tetragonal Y8Ge5Sn (#82), Sn_Ge (q = 0) defect (site 1 of 2), 28-atom simulation cell by r2SCAN+SOC -> density of states within about 0.4 eV of the Fermi energy 0.387 states/eV per atom
Mn2Pt9Sn (P4/mmm), V substituting for Mn, 1 in 4 by MS-B86bl -> density of states within about 0.4 eV of the Fermi energy 0.678 states/eV per atom, spin polarization ratio near the Fermi energy 24.77 %, total magnetization of the cell 14.74 Bohr magnetons, max. atomic spin moment m_s 4.068 Bohr magnetons